With r2SCAN+D3(BJ)-ATM, we obtain for ZnVN2 in R-3m (on the lattice of MgVN2) a density of states N(E) averaged over approximately E<sub>F</sub> ± 0.2 eV of 0.639 states/eV per atom and a Fermi-surface average of v<sub>F</sub> of 2.747 10⁵ m/s.

With r2SCAN, we obtain for CSiSn in Cm, no. 8 a density of states N(E) averaged over approximately E<sub>F</sub> ± 0.2 eV of 0.244 states/eV per atom.

Calculations on ReTe<sub>4</sub>W in R3m, no. 160 with r2SCAN yield a density of states N(E) averaged over approximately E<sub>F</sub> ± 0.2 eV of 0.456 states/eV per atom.

Calculations on Cu<sub>4</sub>SnZr in F-43m, no. 216 with LDA yield a density of states N(E) averaged over approximately E<sub>F</sub> ± 0.2 eV of 0.907 states/eV per atom.

With r2SCAN+SOC, we obtain for BaCuGaSn<sub>2</sub> in I4mm, no. 107 (cell parameters taken from BaPtGaSn<sub>2</sub>) a density of states N(E) averaged over approximately E<sub>F</sub> ± 0.2 eV of 0.329 states/eV per atom.

With BEEF-vdW, we obtain for CoCuNi in P4mm, no. 99 a density of states N(E) averaged over approximately E<sub>F</sub> ± 0.2 eV of 1.099 states/eV per atom, a spin polarization ratio near the Fermi energy of -67.77 % and a maximum local spin moment of 1.739 Bohr magnetons.

Calculations on cubic perovskite BaMoO<sub>3</sub> (uniaxial strain ε = -1% along [111]) with HSE06 yield a density of states N(E) averaged over approximately E<sub>F</sub> ± 0.2 eV of 0.316 states/eV per atom, a total energy per atom referenced to zero strain of 0.906 meV/atom and a uniaxial stress σ (positive in tension) of -2.313 GPa.

With r2SCAN, we obtain for GeNiSr<sub>2</sub> in R3m, no. 160 a density of states N(E) averaged over approximately E<sub>F</sub> ± 0.2 eV of 0.829 states/eV per atom, a Fermi-surface average of v<sub>F</sub> of 2.694 10⁵ m/s, a free-carrier plasma energy averaged over all directions of 2.891 eV, a free-carrier plasma energy in the ab plane of 3.456 eV, an intraband plasma frequency ω<sub>p</sub> (E ∥ c) of 1.086 eV and a ρ<sub>0λ</sub> averaged over transport directions of 22.84 10⁻¹⁶ Ω m².

With LDA, we obtain for FeV<sub>2</sub> in Cmcm, no. 63 a density of states N(E) averaged over approximately E<sub>F</sub> ± 0.2 eV of 1.063 states/eV per atom.

Calculations on TiSSe in P-3m1 with r2SCAN+D3(BJ) yield a density of states N(E) averaged over approximately E<sub>F</sub> ± 0.2 eV of 0.171 states/eV per atom.

With PBEsol, we obtain for La<sub>2</sub>PtRh<sub>3</sub> in R-3m, no. 166 a density of states N(E) averaged over approximately E<sub>F</sub> ± 0.2 eV of 0.570 states/eV per atom, a Voigt–Reuss–Hill shear modulus of 55.75 GPa, a VRH Young's modulus of 149.7 GPa, a second-order elastic constant C<sub>11</sub> of 240.0 GPa, a second-order elastic constant C<sub>12</sub> of 118.7 GPa and a second-order elastic constant C<sub>13</sub> of 111.5 GPa.

With r2SCAN, we obtain for HfMo<sub>5</sub> in P4/mmm, no. 123 a density of states N(E) averaged over approximately E<sub>F</sub> ± 0.2 eV of 0.500 states/eV per atom, a Voigt–Reuss–Hill shear modulus of 105.6 GPa, a VRH Young's modulus of 274.7 GPa, a second-order elastic constant C<sub>11</sub> of 425.1 GPa, a second-order elastic constant C<sub>12</sub> of 140.4 GPa and a second-order elastic constant C<sub>13</sub> of 141.1 GPa.